Crystal; Space group; System; Theory; Remark; CBM effective mass [mₑ]
SnPbGe₂Se₃S; Cm, #8; -; rVV10; -; 0.33
Pb2Sb3AsO12; P312; -; DFT-r2SCAN; -; 0.42
ordered WS₁.₅Se₀.₅; Pmn2₁, #31; nanosheet, 2 ML; rev-vdW-DF2; doubtful; 0.52
4H-PbI2; P63mc; -; PBE+D3(BJ); -; 0.33
ZnSiN₂; R-3m, #166; -; revPBE+D3(BJ); -; 0.44
BiSbSe₂Te; R3m, #160; -; DFT (LDA); -; 0.12
BaSr₂Ti₃O₉; P-3m1, #164; -; DFT-PBEsol; -; 0.53
ordered GaTe₀.₅Se₀.₅; P3m1, #156; -; DFT-r2SCAN; -; 0.12